Simulation summary

ZnO:Nb (P63mc, [Nb] = 2.6×10²¹ cm⁻³, 6.25% of Zn sites), periodic dopants in the neutral charge state, lattice vectors of the r2SCAN-relaxed undoped host by r2SCAN (remark: not checked against measurements) -> mean linear lattice strain if the cell were freed 0.755 %, lattice strain along c if the cell were freed -0.636 %, lattice strain perpendicular to c if the cell were freed 1.450 %, linear lattice strain per dopant density 2.85 Å³, calculated change in the band gap from the dopants' lattice strain alone -0.008 eV